Computed values

crystal  space group  case  functional  remark  result
NCCN* dissociation to CCN* + N* at the (111) surface of rhodium  -  -  harmonic transition-state theory on rev-vdW-DF2  this method missed its lab check on barriers  log10(kf/s⁻¹) at 200 °C 5.5; log10(kf/s⁻¹) at 300 °C 6.8; log10(kf/s⁻¹) at 400 °C 7.7; log₁₀(k_−1/s⁻¹), reverse step, per site with θ = 1 for each reacting adsorbate, T = 300 °C -2.0
TiN  Fm3̄m  ledge along [010] on the (100)-oriented surface, one atomic layer in height, derived from (601) without reconstruction, steps separated by terraces of width 12.6 Å  RPBE on rescaled PBEsol geometries  the same calculation in r2SCAN+rVV10 missed its lab check  E_step per period along the step 777 meV; E_step per unit length 181.6 meV/Å
Si impurity at the Sigma 3 (111) symmetric tilt boundary about [11̄0] in bcc Mo  -  solute concentration at the boundary of 1 atom/0.69 nm²  r²SCAN  not checked against measurements  solute segregation energy at the as-cleaved fracture surface, no redistribution to more stable sites, relative to a substitutional site in bulk Mo (negative means attraction to the surface) -0.68 eV
TaC  Fm3̄m  C lattice sites left vacant at random, c = 12.0/100 per lattice site, or 24% relative to C sites only  GGA-PBEsol  -  root-mean-square displacement of atoms from their ideal lattice positions 0.05 Å; largest principal strain against the perfect crystal at equal volume (in any cell, uncertain by up to 2 points) 0.1 %
amorphous HfO2 on amorphous In3GaZn2O8  -  mean line of the regular Zn atoms inside the amorphous In3GaZn2O8 in a stack  HSE06 ΔSCF  one small model of the interface  Zn 2p3/2 binding energy relative to the valence band maximum of amorphous In₃GaZn₂O₈, calibrated to one measured peak 1019.09 eV
gaseous SiF2(OiPr)⁺  -  singlet, cation of: difluoro(isopropoxo)silicon  ωB97X-D3(BJ)  -  zero-point energy 2.891 eV
low quartz (SiO₂)  -  pair made of a C atom occupying an O lattice site and a B atom occupying a Si lattice site, charge 0, spin 1/2, about C1 symmetry, nucleus: O with 1 C at 1.38 Å and 1 Si at 1.63 Å, 1.38 Å from the atom with the most spin  HSE  -  l = 1 component of the spin population in the atom's PAW sphere 0.086 electrons
4H-SiC  P6₃mc  pair made of interstitial H and a Cl atom occupying a C lattice site, 4H polytype, charge -1, C1 but nearly Cs symmetry, local vibrational mode: the highest of 3, mainly a stretch of Si-H  r²SCAN  -  deuterium isotopic shift Δν in the harmonic approximation (D substituted for the defect H) -621.3 1/cm; harmonic isotopic frequency ratio ω_H/ωD (D substituted for the H atom of the defect) 1.397
the reaction CH3CHCH* → CH2CHCH* + H* on Si-terminated TaSi2(10-12)  -  -  RPBE//rev-vdW-DF2  -  forward activation barrier from the adsorbed reactant 1.64 eV
parallel bilayer of WSi2N4 on MoSi2N4 midway between AbBcBbA BcCaCcB and AbBcBbA CaAbAaC stacking  -  atomic planes listed from the bottom, A/B/C for anions, layers strained to share one in-plane unit cell  HSE06-D3(BJ) on r²SCAN+rVV10 geometries  not checked against measurements  potential step ΔV (upper minus lower vacuum) 0.3 mV
dissociation of adsorbed CH₃CH₂OH into adsorbed CH₃CHOH and H on Ru(0001) at an EtCp precoverage of 1.9 nm⁻²  -  1.59 nm² surface supercell  RPBE//rev-vdW-DF2  the reactant is unbound in this method, so this means little  forward activation barrier from the adsorbed reactant 1.18 eV
AlN(101̄0) fully covered with Al–NH₂ and N–H groups (one adsorbate per top-layer Al or N)  -  band of the N-H stretch of hydrogen-bonded NH bonded to three Al (one mode per cell) at the reacting site after the step N-H* + HfCl4 → N-HfCl3* + HCl, 0.9 nm² supercell  GGA-PBEsol  not checked against measurements; the product may have lower forms; rough, from few k-points  infrared intensity per cell, sum of the two in-plane polarizations 590 km/mol